Simulation summary

the elementary step CH2ICH* + * → CH2CH* + I* on W(110) was studied in rev-vdW-DF2 (remark: the saddle is mainly another motion than the bond's breaking), where its d(C–I) at the transition state for the bond being cleaved equals 2.26 angstrom, its imaginary frequency of the transition state (magnitude, rigid slab) equals 22 cm⁻¹, its net Bader charge of the adsorbate at the transition state equals -0.82 e and its zero-point vibrational energy correction to the forward reaction barrier equals -0.01 eV.